Simulation summary

Compound	Space group	System	Theory	Remark	Result
Ba<sub>2</sub>CN<sub>2</sub>I<sub>2</sub>	C2/m	-	PET-OMAD-S (machine-learned potential)	-	G<sub>H</sub> 8.12 GPa; E<sub>VRH</sub> 22.25 GPa; Hill-averaged Poisson ratio 0.370; longitudinal wave velocity of the polycrystalline aggregate 2.903 km s⁻¹; transverse elastic wave velocity in the polycrystal 1.318 km s⁻¹; Debye temperature from elastic constants 144.2 K
Ta2NbVN4	Pmm2	O substituting for N (next to 1 Nb, 3 Ta and 2 V), 1 in 16	r²SCAN	-	DOS within ~0.4 eV of E<sub>F</sub> 0.127 states/eV per atom
Zr-Mo-Rh compound Zr<sub>5</sub>MoRh<sub>4</sub>	P4/mmm	(110) surface plane, 7.0 Å film	rMS-RPBEl	doubtful: it includes the strain energy of another functional's geometry	surface energy 1.74 J/m²
Sc<sub>4</sub>CP<sub>2</sub>	Pbam	-	r²SCAN	-	DOS within ~0.4 eV of E<sub>F</sub> 0.619 states/eV per atom
In<sub>5</sub>Te<sub>2</sub>SeS<sub>2</sub>	C2/m	neutral selenium-on-tellurium antisite defect, 30-atom cell, from the pure elements	r²SCAN	-	energy of formation -0.44 eV
Ba-Mg-Au-Zn compound BaMgAuZn	R3m	(11-20) surface plane, 4.7 Å film	mBEEF	doubtful: it includes the strain energy of another functional's geometry	surface energy 0.63 J/m²
Ti6N2O	P-31m	-	HISS	-	calculated bandgap energy 0.00 eV
Pd-Al-Bi compound Pd<sub>9</sub>Al<sub>2</sub>Bi	P4/mmm	tin on the bismuth site, 1 in 4	HSE	-	DOS within ~0.4 eV of E<sub>F</sub> 0.298 states/eV per atom
Cu-Sn compound Cu<sub>8</sub>Sn	I4/mmm	(001) surface plane, 7.4 Å film	WC	doubtful: it includes the strain energy of another functional's geometry	surface energy 1.74 J/m²
Au-Cu-In-Sn compound Au<sub>6</sub>CuInSn<sub>8</sub>	P-3m1	neutral gold vacancy (next to 1 Au and 6 Sn), 48-atom cell	r²SCAN	-	DOS within ~0.4 eV of E<sub>F</sub> 0.359 states/eV per atom
Pd-Cu-Zn compound PdCu<sub>5</sub>Zn<sub>6</sub>	Cmmm	neutral zinc vacancy (next to 6 Cu, 2 Pd and 4 Zn), 36-atom cell	GGA-PBEsol	-	DOS within ~0.4 eV of E<sub>F</sub> 0.301 states/eV per atom
Y-Rh-Zn-Cd compound YRhZn<sub>3</sub>Cd	R3m	-	SOGGA	-	bulk elastic modulus 112 GPa
YIrSi	Pnma	-	r2SCAN+SOC	-	DOS within ~0.4 eV of E<sub>F</sub> 0.373 states/eV per atom
palladium selenide (Pd<sub>3</sub>Se<sub>2</sub>)	R32	(0001) surface plane, 5.2 Å film	r²SCAN	-	DOS within ~0.2 eV of E<sub>F</sub> 0.997 states/eV per atom
YPtPdIn	F-43m	-	PET-MAD-S 1.6 (machine-learned potential)	-	longitudinal wave velocity of the polycrystalline aggregate 3.530 km s⁻¹; transverse elastic wave velocity in the polycrystal 1.362 km s⁻¹; Debye temperature from elastic constants 171.5 K
Au8Sn2SiGeSb4	C2/m	-	HISS	-	V/N 21.7 A^3/atom